Calculated properties

GGA-PBEsol run on Sc2InN3 [#164], neutral interstitial F atom (F_i), 36-atom host supercell finished: largest displacement magnitude among host-lattice atoms = 0.542 angstrom
MACE-MPA-0 (machine-learned potential) run on Pb2Sn2S3Se [#160], P dopant on a S site (P_S) (next to 6 Sn), substitution level 1/12 finished: substitution energy E_sub = 1.15 eV
GGA-PBE run on zinc-blende CdSe [#216], (110) surface plane, 11.0 Å slab finished: ionisation energy = 5.67 eV; vs experimental value: CdSe (wurtzite, P63mc): ionisation energy 6.62 eV ((110) face, photothreshold)
PET-OMat-S+D3(BJ) (machine-learned potential) run on ordered Cs0.5K0.5Cl [#12] finished: volume per atom = 31.6 Å^3/atom
PBE+D3(BJ) run on ordered WS1.25Se0.75 [#1], neutral antisite S on the Se sublattice (S_Se) (site 3 of 3), 24-site supercell, all Δμ = 0 relative to the elemental phases finished: ΔEf = -0.58 eV
SCAN run on In2AlGaS6 [#146] finished: harmonic average of the effective mass of holes over crystal directions = 0.673 mₑ
LDA run on 2H-SiC, (10-10) surface plane, 13.3 Å layer with hydrogen surface passivation finished: calculated band gap = 2.48 eV; vs experimental value: bulk SiC (2H, P63mc): band gap 3.2 eV
LDA run on ordered In0.5Ga0.5As [#156], neutral antisite Ga on the In sublattice (Ga_In), 36-site supercell, all Δμ = 0 relative to the elemental phases (remark: doubtful: it includes the strain energy of another functional's geometry) finished: ΔEf = -0.18 eV
r²SCAN run on Ruddlesden-Popper Ba2SnO4 [I4/mmm] finished: unit-cell edge length a = 4.162 angstrom, unit-cell parameter c = 13.32 angstrom, ρ = 6.586 g/cm³, ⟨dNN⟩ = 2.236 angstrom, average distance d_avg from Sn to the 6 nearest atoms = 2.078 angstrom; vs experimental value: a = 4.13, c = 13.27 Å; Ba2SnO4 (I4/mmm): density 6.4 g/cm³ (nanostructure, experimental, nanocrystalline powder, hydrostatic in toluene)
GGA-PBE run on CdInGaO4 [#74], N dopant on an O site (N_O) (next to 1 Cd, 1 Ga and 2 In), substitution level 1/16 finished: substitution energy E_sub = 4.86 eV
r²SCAN run on CSi3 [#156], neutral vacancy on the Si sublattice (V_Si) (next to 1 C), 36-atom host supercell finished: density of electronic states g(E) within roughly 0.4 eV on either side of the Fermi level = 0.109 states/eV per atom
CHGNet 0.3.0+D3(BJ) (machine-learned potential) run on MoSSe [#164] finished: volume per atom = 18.6 Å^3/atom
PET-OMat-S (machine-learned potential) run on NbMoN2 [P-6m2], (11-20) surface, 5.9 Å film finished: γ_surf = 1.48 J/m²
GGA-PBEsol run on ZrN [#194] (remark: doubtful) finished: Fermi velocity averaged over the Fermi surface = 4.636 10⁵ m/s
AM05 run on Al3Ni2 [#166] finished: E_f = -0.33 eV per atom; vs experimental value: Al3Ni2 (P-3m1): formation enthalpy -282.42 kJ/mol (298 K)
GGA-PBEsol run on TiSiC2 [#186], neutral interstitial H atom (H_i), 32-site supercell, all Δμ = 0 relative to the elemental phases (remark: doubtful: it includes the strain energy of another functional's geometry) finished: ΔEf = 0.36 eV